DFT results

Q: What does RPBE//r2SCAN+rVV10 give for the reaction O(surface) + 2 HF(g) → 2 F(surface) + H2O(g) on reconstructed, F-bearing fluorinated monoclinic HfO2(-111) after substitution of F for O (4.6 O sites per nm², 2 F per site) (lateral cell area of 1.31 nm²) (remark: not checked against measurements; a rebuilt layer, which a real surface needn't reach)?
A: The ΔE_r averaged over coverage from 0 to this value is -1.09 eV and the average reaction energy from 3.1 per nm² to this coverage is -1.20 eV.

Q: What does CCSD(T)//ωB97X-D3(BJ) give for H atom loss from gaseous MoH2Cl2 to form MoHCl2 (remark: not checked against measurements)?
A: The BDE at 0 K is 2.49 eV.

Q: What does r2SCAN+rVV10 give for the band of the umbrella of CH3 bonded to Si (3 modes per cell) at the reacting site after the step O-H* + SiMe3Cl → O-SiMe3* + HCl on hydroxylated α-Al2O3(0001) with a bridging OH density of 15.3 nm⁻² (lateral cell size 1.4 nm²) (remark: such values missed their lab check in r2SCAN+rVV10; the product may have lower forms)?
A: The harmonic wavenumber of the lowest mode in the band is 1233 1/cm, the maximum harmonic wavenumber among the band's modes is 1259 1/cm, the ω_harm for an E-field along the surface normal is 1255 1/cm and the infrared absorption wavenumber (harmonic approx., in-plane field) is 1243 1/cm.

Task: estimate the RPBE + transition-state theory with a kT/h prefactor result for a •C≡C3 dangling-bond defect centered on a top-layer Si site near the SiO2/4H-SiC{0001} interface (model 4) (0.9 Å into the 4H-SiC from interface 1, the Si face, (0001), of 4H-SiC against SiO2, total charge 0, reaction: C• + H2S → C-SH + H) (remark: one path at one site in one model; the released atom ends up bonded, not free; not checked against measurements).
Answer: log10(k_forward [s⁻¹]), ZPE included, at 125 °C 1.2, log10(k_forward [s⁻¹]), ZPE included, at 400 °C 6.2, decadic logarithm of the ZPVE-corrected rate constant of the reverse reaction in s⁻¹ at 125 °C -12.8 and decadic logarithm of the ZPVE-corrected rate constant of the reverse reaction in s⁻¹ at 400 °C -2.1

Task: estimate the r2SCAN+rVV10 result for the etch step (*O)2SiF2 + HF(g) → (*O)SiF3 + *OH (HF breaking the Si-O back bond; once the site has reacted with 1 HF) on α-cristobalite SiO2(101) slab terminated with F at an areal density of 4.9 nm⁻² (periodic slab with a lateral area of 1.63 nm²).
Answer: final-state length of the newly formed Si–F bond 1.58 Å and final-state length of the newly formed O–H bond 0.97 Å

Task: estimate the harmonic transition-state theory on r2SCAN+rVV10//rev-vdW-DF2 result for the reaction cyclo[CH(SiI2)CHCHCHCH]* → cyclo[CH(SiI)CHCHCHCH]* + I* on Si-terminated hexagonal MoSi2(10-11) (remark: the same calculation in rev-vdW-DF2 missed its lab check on barriers; the surface itself rearranges; no saddle, as the path falls straight to the products).
Answer: log₁₀ of the forward rate constant k_f (s⁻¹) at 200 °C 6.9, log₁₀ of the forward rate constant k_f (s⁻¹) at 300 °C 7.7, log₁₀ of the forward rate constant k_f (s⁻¹) at 400 °C 8.2 and log10 k_b (s⁻¹ per site, unit coverages) at 300 °C -2.4

Task: estimate the HSE06 (partly with r2SCAN force constants) + T-matrix and Boltzmann transport result for a substitutional lanthanum impurity at the indium site (LaIn) in bixbyite In2O3 (Ia-3) (In(C2) site, charge q = 0, n_def = 1e20 cm⁻³) (remark: the same calculation in r2SCAN missed its lab check).
Answer: mean inverse phonon lifetime at 0.5 THz from the defect mass difference alone 0.00065 ns⁻¹, mean inverse phonon lifetime at 1 THz from the defect mass difference alone 0.011 ns⁻¹, mean inverse phonon lifetime at 1.5 THz from the defect mass difference alone 0.062 ns⁻¹, mean inverse phonon lifetime at 2 THz from the defect mass difference alone 0.24 ns⁻¹, mean inverse phonon lifetime at 3 THz from the defect mass difference alone 2.1 ns⁻¹ and mean inverse phonon lifetime at 4 THz from the defect mass difference alone 4.9 ns⁻¹

Task: estimate the PBEsol + Boltzmann transport with a constant mean free path result for D022 Al3Ta (geometry optimized at the r²SCAN level) (remark: the same calculation in r2SCAN missed its lab check; the mean Hall coefficient's sign depends on the scattering that is assumed).
Answer: ordinary R_H (B ∥ a, B → 0, 295 K) -11.1 ×10⁻¹⁰ m³/C, low-field ordinary Hall coefficient R_H at 295 K for B ∥ c 36.2 ×10⁻¹⁰ m³/C and ordinary Hall coefficient R_0 in the weak-field limit at 295 K, averaged over directions (negative for electron-like carriers) 4.69 ×10⁻¹⁰ m³/C

Task: estimate the DFT (r2SCAN) result for monoclinic (P21/c) HfO2 with Si on 6.25% of the cation sites (clamped to the polar phase's (001) plane at +2% biaxial strain, in its own lowest orientation, one quasi-random Hf30Si2O64 cell) (remark: not checked against measurements).
Answer: theoretical band gap (counting any defect levels) 4.75 eV

Q: What does r2SCAN+rVV10 give for the reaction I* + H* → HI(g) (recombinative desorption) at neighbouring atoms of two dimers in one row (Ge-I and Ge-H) on otherwise hydrogen-terminated Si(001) 2x1 surface (2.36 nm² slab cell) (remark: this method missed its lab check on barriers; no saddle was found)?
A: The ΔE‡ is 2.71 eV.

Q: What does r2SCAN+rVV10 give for the reaction O(g) → O(surface) on initially bare Ru(10-10), after adsorbing 2.2 O per nm² (0.92 nm² cell) (remark: this method missed its lab check; r2SCAN+rVV10's magnetism here may be an artefact)?
A: The ΔE_r averaged over coverage from 0 to this value is -5.75 eV.

Task: estimate the DFT-PBEsol result for the C54 TiSi2(001)-on-C54 TiSi2(001) contact with 28.8 × 10¹⁴ atoms cm⁻² of interfacial oxygen (stack reads bottom to top, no relative rotation of close-packed rows, lattice constants a < b < c) (remark: the same calculation in r2SCAN missed its lab check; an idealized interface; a lower structure may exist).
Answer: interface-stack work of separation, weakest plane 0.92 J m-2

Task: estimate the ωB97M-V/C-PCM//B3LYP-D4 result for the MoO2(OH)-OMoO2OH + HF2⁻ + NH4⁺ reaction (aqueous, Mo-O cleavage, MoO3 cluster model) (3 additional explicit water molecules, 1 M preassociated etchant, incoming ligand binds to the metal first) (remark: this method missed its lab check; the change with temperature is unreliable; the metal has fewer neighbors than in many solids, so may react far more easily than its film; the metal may hold too few waters; ωB97M-V's barriers on metals are below measured ones; forms with a further bridge, which can be much lower, were left out).
Answer: log10 of the per-bond transition state theory rate in s⁻¹ at 80 °C with 1 M preformed etchant complex 10.0

Q: What does LAK on r2SCAN geometries give for an O atom (bonded to 3 In; 3.50 Å from the defect) at an O vacancy (charge +2; the missing O was bonded to 4 In; nearest metals In at 2.1 Å, In at 2.4 Å, In at 2.5 Å, In at 2.6 Å and Zn at 3.7 Å) in amorphous indium gallium zinc oxide with an atomic ratio of In:Ga:Zn = 5:1:3 (remark: such values missed their lab check; a learned potential made the glass)?
A: The ¹⁷O C_Q is 5.53 MHz.

Q: What does HISS + transition-state theory with r2SCAN prefactors give for interstitial H in amorphous Ga2O3 (180-atom sample no. 2) (remark: a learned potential made the glass; the activation energy is too high, to judge by measurements)?
A: The log10 D (cm²/s) at 100 °C, E_F at the CBM, with trapping in charge state -1 is -33.8, the log10 D (cm²/s) at 200 °C, E_F at the CBM, with trapping in charge state -1 is -26.8, the log10 D (cm²/s) at 300 °C, E_F at the CBM, with trapping in charge state -1 is -22.3 and the log10 D (cm²/s) at 400 °C, E_F at the CBM, with trapping in charge state -1 is -19.1.

Q: What does r2SCAN+rVV10//rev-vdW-DF2 give for atomic H adsorbed on Mo(321) precovered with 13.5 H per nm² (1.11 nm² cell) (remark: the same calculation in rev-vdW-DF2 missed its lab check on clean surfaces)?
A: The H2(g)-referenced formation energy is -0.52 eV and the weakening of adsorption relative to the clean surface (positive if weaker) is 0.37 eV.